DFT results

Task: estimate the RPBE result for the (001) face of ThCr2Si2-type LaCo2P2.
Answer: adsorption energy of atomic carbon at the GGA-RPBE level 3.12 eV, *CH3 adsorption energy ΔE from RPBE 0.24 eV and C adsorption energy minus CH3 adsorption energy (RPBE) 2.88 eV

Task: estimate the RPBE result for the (111) face of Pd7Sb (Fm-3m, cubic).
Answer: adsorption energy of atomic carbon at the GGA-RPBE level 2.38 eV

Task: estimate the RPBE result for the (100) surface of Th2Ni2B3C2 (Cmcm).
Answer: adsorption energy of atomic carbon at the GGA-RPBE level 1.94 eV, adsorption energy of atomic oxygen at the GGA-RPBE level -1.08 eV and carbon adsorption energy minus oxygen adsorption energy calculated with the RPBE functional 3.02 eV

Q: What does RPBE give for the (100) face of NdRhGe3 (I4mm, tetragonal)?
A: The adsorption energy of atomic carbon at the GGA-RPBE level is 3.17 eV, the *CH3 adsorption energy ΔE from RPBE is 0.92 eV and the C adsorption energy minus CH3 adsorption energy (RPBE) is 2.25 eV.

Q: What does RPBE give for the (100) face of Mn4Ni5Sb4 (P-4m2, tetragonal)?
A: The adsorption energy of atomic carbon at the GGA-RPBE level is 2.09 eV, the adsorption energy of atomic oxygen at the GGA-RPBE level is -0.33 eV and the carbon adsorption energy minus oxygen adsorption energy calculated with the RPBE functional is 2.42 eV.

Q: What does RPBE give for the (001) surface of EuNi2Si2 (I4/mmm)?
A: The adsorption energy of atomic carbon at the GGA-RPBE level is 2.65 eV, the adsorption energy of atomic oxygen at the GGA-RPBE level is -1.71 eV and the carbon adsorption energy minus oxygen adsorption energy calculated with the RPBE functional is 4.36 eV.

Task: estimate the RPBE result for the (001) face of epsilon-tricopper antimonide.
Answer: adsorption energy of atomic carbon at the GGA-RPBE level 3.83 eV, *CO adsorption energy ΔE from RPBE -0.39 eV and C adsorption energy minus CO adsorption energy (RPBE) 4.22 eV

Task: estimate the RPBE result for the (100) surface of RhTe2 (Pa-3).
Answer: adsorption energy of atomic carbon at the GGA-RPBE level 4.25 eV, *CH3 adsorption energy ΔE from RPBE 1.09 eV and C adsorption energy minus CH3 adsorption energy (RPBE) 3.16 eV